At the rev-vdW-DF2 level, an adlayer of Me-amd on Ni-terminated δ-Ni2Si(100) (axes b < a < c) (1.57 nm² cell, Me-amd: N,N'-dimethylacetamidinate) (remark: not checked against measurements; the surface itself rearranges; a forced packing, past saturation) shows a mean formation energy per adsorbate (4.5 per nm², against CH4(g), NH3(g) and H2(g)) of 3.99 eV and a mean formation energy per adsorbate (5.1 per nm², against CH4(g), NH3(g) and H2(g)) of 4.70 eV.
According to LDA on r2SCAN+rVV10 geometries, a proton bound to oxygen at the 180-degree domain wall on (100) in polar orthorhombic (Pca21) Hf0.5Zr0.5O2 (with the tetragonal pattern kept and the polar layers in register, cations ordered in planes that alternate along c, charge +1, defect at (0.25, 0.75, 0.25) of the non-polar parent's cell, 3-fold O site, one defect per 51 Å² of wall, wall moving with oxygen staying in its cation tetrahedron) (remark: not checked against measurements; the fixed cell favours places midway through a step; depends on the cell's width; a lower path may be missing; uncorrected for its images' field, which can attract the wall) has a barrier for the wall to step through the defect (easier direction) of 0.529 eV, a barrier for the wall to step through the defect (harder direction) of 0.544 eV, a highest overall climb for the wall to pass the defect (easier direction) of 0.531 eV and a highest overall climb for the wall to pass the defect (harder direction) of 0.544 eV.
At the r²SCAN level, a Ti atom (bonded to 4 N at 2.07 to 2.13 Å and 1 O at 2.19 Å; bonded to the added N; in the electrode's outer plane that the polarization points away from) at N on O's site (1.4 Å outside the electrode's outer plane that the polarization points away from) in a stack of TiN(111)/Hf0.5Zr0.5O2/TiN(111) heterostructure with an orthorhombic Hf0.5Zr0.5O2 layer (remark: one small model of the interface; the stack's own moments are left out) shows a Bader charge of Ti (ground state) of 1.56 e.
At the rev-vdW-DF2 level, adsorbed CH3CH2CH3 on the silicon-terminated (210) surface of HfSi (indexed with b < c < a) (remark: this method missed its lab check on binding energies) shows a harmonic free energy of adsorption at 10 Pa (200 °C) of 0.63 eV, a harmonic free energy of adsorption at 10 Pa (300 °C) of 0.85 eV and a harmonic free energy of adsorption at 10 Pa (400 °C) of 1.07 eV.
At the RPBE//rev-vdW-DF2 level, the reaction NH3* + F* → NH2* + HF* on Al-terminated Al3Ti(110) (remark: a lower minimum lies just before the saddle) shows an activation barrier from the separately adsorbed reactants of 1.39 eV.
According to LAK on r2SCAN geometries, an O atom (bonded to 3 In and 1 Zn at 2.06 to 2.23 Å) in amorphous In-Ga-Zn-O (In:Ga:Zn = 5:1:3) (defect-free, quenched sample 4) (remark: such values missed their lab check; a learned potential made the glass; the sign means little, as η is near 1) has a quadrupole coupling C_Q of ¹⁷O of -0.93 MHz.
According to RPBE, an ordered alloy formed by replacing 1 out of every 8 As atoms with Si in gallium monoarsenide (GaAs) [F-43m, no. 216] (neutral Ga8As7Si cell of symmetry F-43m, in tension along [111], other stresses relaxed) has a true tensile stress (at 15% tensile strain) of 10.0 GPa and a true tensile stress (at 17.5% tensile strain) of 9.76 GPa.
At the HSE06 level, interstitial K in wurtzite AlN [P63mc] (in the lowest form on its migration path) (remark: depends on the cell's size; a rival form or path lies close; not checked against measurements) shows a relaxation volume (charge +1, Fermi level at the valence band top) of 19.1 Å³ and a relaxation volume (charge +1, Fermi level at the conduction band bottom) of 26.1 Å³.